Computed values

NiMg₃O₄ (Pm-3m, no. 221), neutral nickel vacancy by r2SCAN+U → total magnetic moment change ΔM upon vacancy formation 0.00 μ_B
ThP₂N₄ (C2, no. 5) by r²SCAN → shear modulus 75 GPa, E-modulus 185 GPa
PbPo₂ (I4/mcm, no. 140) by r2SCAN+rVV10 → density 9.75 g/cm^3, E_compound − E_competing phases 66 meV/atom, cohesive energy 2.83 eV atom⁻¹, Fermi-level density of states 0.19 per eV per atom
Tl₂TeS₄ (P2₁/c, no. 14) by r2SCAN+rVV10 → formation energy -0.15 eV atom⁻¹
1T-PtTe₂, orbitals: Pt Te by the single-layer tool (HSE06, on r2SCAN+D4's structure) → HSE06 band gap of the free-standing monolayer 1.06 eV
Ca2(Se2O5)(SeO3) (P-1) by r2SCAN+U, scaled to measurement → E_em(Mn²⁺) from r²SCAN+U 2.00 eV
ScSbSe₃ (P2₁/m, no. 11), (001) face by r2SCAN+D4 → VBM depth below vacuum 5.47 eV
CrGe₁₅Te₈Se₈ (P1, no. 1) by HSE06 → calculated bandgap energy 0.90 eV
TiV5C4 (C2/m) by PBEsol → average volume per atom 10.3 A^3/atom
In2SnBr6 (R3), (10-14) surface by r2SCAN+rVV10 → surface formation energy 0.21 J/m2
Cu8Ga7AlO16 (C2/m), (20-1) surface by r²SCAN → surface formation energy 0.88 J/m2
Y₆Te₅Se (C2/m, no. 12) by r²SCAN → density 6.05 g/cm^3, E_compound − E_competing phases 30 meV/atom, cohesive energy 4.83 eV atom⁻¹, Fermi-level density of states 0.27 per eV per atom